First-principles data

Within r2SCAN, Lu2O2Te (I4/mmm) is found to have a shear modulus of 45 GPa and a Young's modulus of 115 GPa.

RbNa3Pt2C4 (C2) was studied in r2SCAN+rVV10, where its shear modulus equals 22 GPa and its Young's modulus equals 57 GPa.

ErNiB2 (Pnma) was studied in PBE, where its shear modulus equals 92.6 GPa and its Young's modulus equals 231 GPa.

YAg2 (P6/mmm) was studied in r2SCAN, where its shear modulus equals 19 GPa and its Young's modulus equals 52 GPa.